Simulation summary

NbVS2Se2 (space group P-3m1) by LDA (remark: doubtful) → lowest optical phonon at the zone centre (negative if imaginary) 39.84 cm⁻¹
RbBrF2 (space group R-3m) by PBEsol → lowest optical phonon at the zone centre (negative if imaginary) 66.56 cm⁻¹, mean electronic relative permittivity 2.178, long-wavelength refractive index (mean over directions) 1.476, birefringence (extraordinary less ordinary index) 0.201
Sc2PbZrO6 (space group R3, no. 146) by SevenNet-l3i5+D3(BJ) (machine-learned potential) → lowest optical phonon at the zone centre (negative if imaginary) 85.97 cm⁻¹
NbV2C2 (space group R-3m, no. 166) by PET-OMAD-S (machine-learned potential) → lowest optical phonon at the zone centre (negative if imaginary) 150.4 cm⁻¹
CaYZn2Ga4 (space group Amm2, no. 38) by PET-MAD-S 1.6 (machine-learned potential) → lowest optical phonon at the zone centre (negative if imaginary) 83.85 cm⁻¹
Ag6Sn (space group R-3m, no. 166) by PET-OMat-S (machine-learned potential) → lowest optical phonon at the zone centre (negative if imaginary) 49.50 cm⁻¹
TiCo7 (space group P-6m2) by PBEsol (remark: doubtful) → lowest optical phonon at the zone centre (negative if imaginary) 124.2 cm⁻¹
lead orthogermanate (Pb2GeO4) (space group Pnma, no. 62) by PBEsol → lowest optical phonon at the zone centre (negative if imaginary) -63.05 cm⁻¹
NiCo2CuSn4 (space group C2/m, no. 12) by PBEsol → lowest optical phonon at the zone centre (negative if imaginary) 89.52 cm⁻¹
CoNi4 (space group I4/m, no. 87) by MEAM (force field) → lowest optical phonon at the zone centre (negative if imaginary) 212.0 cm⁻¹
Mo3GaC2 (space group P63/mmc, no. 194) by SevenNet-0 (machine-learned potential) → lowest optical phonon at the zone centre (negative if imaginary) 37.23 cm⁻¹
CuLi2InF6 (space group R3) by SevenNet-0 (machine-learned potential) → lowest optical phonon at the zone centre (negative if imaginary) 24.58 cm⁻¹